First-principles data

| Crystal | Symmetry | System | Functional | Remark | Result | lab value |
|---|---|---|---|---|---|---|
| SrAg2Sn2(100) | I4/mmm | 6.9 Å film | DFT-LDA | doubtful | DOS within ~0.2 eV of EF 0.485 states/eV per atom | - |
| zinc-blende SiGe | F-43m | (110) surface, 7.9 Å film, hydrogen-capped | GGA-PBEsol | - | electron affinity χ 3.4 eV | - |
| BaHg | Pm-3m | neutral native Hg interstitial (Hg_i), 32-atom cell, Ba-rich | SCAN | doubtful: it includes the strain energy of another functional's geometry | defect formation enthalpy ΔHf 2.6 eV | - |
| Al3BP4 | - | free-standing 2D crystal | r²SCAN | - | electron affinity χ 3.7 eV | - |
| anti-CdCl2-type Cs2O(11-20) | - | 4.1 Å film | GGA-PBE | - | calculated band-gap energy 0.8 eV | bulk Cs2O (R-3m): band gap = 2.0 eV |
| AuSn | Cmcm | under -1.5% of biaxial strain in the (11-20) plane | optB88-vdW | - | DOS within ~0.4 eV of EF 0.349 states/eV per atom | - |
| FeB(110) | I41/amd | 6.2 Å film | GGA-PBEsol | - | work function φ 5.3 eV | FeB (Pnma): work function = 3.6 eV |
| AlVC2 | R3m | - | GGA-PBEsol | - | bulk modulus K 173 GPa | - |
| marcasite-type RuSb2(010) | - | 13.3 Å film | GGA-PBEsol | - | average nearest-neighbor distance 2.585 Å; slab thickness between the outermost nuclei 11.99 Å; shortest nearest-neighbor distance 2.497 Å | - |
| Pd2Au | Immm | neutral Pd antisite on the Au site (Pd_Au), 27-atom cell | GGA-PBEsol | doubtful | DOS within ~0.4 eV of EF 1.131 states/eV per atom | - |
| TiZn | - | (110) film, about 9 Å thick | GGA-PBEsol | - | work function φ 4.6 eV | - |
| AuCuAl2 | P21/m | - | GGA-PBEsol | - | shortest nearest-neighbor distance 2.439 Å | - |